Calculations on a Si atom (bonded to 4 O at 1.60 to 1.63 Å; 5.1 Å into the amorphous SiO2 from the interface) in a stack of SiO₂/Si(110) stack with HSE06 (remark: one small model of the interface) yield a ground-state intrinsic atomic orbital charge q_IAO of Si of 1.86 e.